DFT results

rhombohedral NaAgF₆ (R3̄m, rhombohedral) (under 1.5 GPa) was studied in HSE06+BSE, where its lowest direct exciton binding energy equals 2.655 eV and its optical gap (lowest bright exciton) equals 2.275 eV.

orthorhombic Na₃Li₃TePo₂ (Imm2, orthorhombic) (uniaxial strain ∥ [001]: +2.25%) was studied in DFT-PBEsol, where its lowest zone-centre optic mode frequency (negative when imaginary) equals 40.80 cm^-1, its mean electronic dielectric constant ε∞ equals 5.223 and its zero-frequency electronic refractive index (directional average) equals 2.285.

monoclinic KRb₃Zn₂Se₄ (Cm, monoclinic) was studied in r2SCAN+D3(BJ), where its volume equals 30.8 Å^3/atom.

rhombohedral RbWF₆ (rubidium hexafluorotungstate(V)) (R3̄, rhombohedral) was studied in DFT-PBEsol, where its VRH shear modulus G equals 6.86 GPa, its aggregate Young's modulus Y (VRH) equals 16.85 GPa, its second-order elastic constant C11 equals 22.17 GPa, its second-order elastic constant C12 equals 5.57 GPa, its second-order elastic constant C13 equals 3.67 GPa and its second-order elastic constant C33 equals 22.91 GPa.

cubic tantalum(IV) carbide (uniaxial strain ∥ [111]: +3%) was studied in DFT-PBEsol, where its lowest zone-centre optic mode frequency (negative when imaginary) equals 538.2 cm^-1.

Within SevenNet-0 (machine-learned potential), MoSi2C3 (Imm2) is found to have a volume of 11.1 Å^3/atom.

cubic TaAlCu₄ (F4̄3m, cubic) was studied in MS1, where its volume equals 12.9 Å^3/atom.

orthorhombic Mg₃ZnO₄ (Pmm2, orthorhombic) (+1.5% (001) biaxial strain) was studied in DFT-PBEsol, where its volume equals 11.3 Å^3/atom.

Within vdW-DF3-opt1, La4AsPI4 (C2/m) is found to have a formation energy of -1.81 eV/atom.

cubic MgZnSi (F4̄3m, cubic) was studied in PET-OMAD-S (machine-learned potential), where its volume equals 17.5 Å^3/atom.

Within MACE-MPA-0 (machine-learned potential), orthorhombic Ti₂TaNbC₄ (Pmm2, orthorhombic) is found to have a lowest zone-centre optic mode frequency (negative when imaginary) of 139.7 cm^-1.

Within HISS, orthorhombic SrSc₂O₄ (strontium scandate) (Ama2, orthorhombic) (-0.5% (010) biaxial strain) is found to have a calculated band gap Eg of 5.71 eV.